Simulation summary

Crystal & Symmetry & Method & Energy relative to the CuPt type structure [meV/atom] \\
\hline
PtAu intermetallic & Pmmn & RPA@r2SCAN & 34.21 \\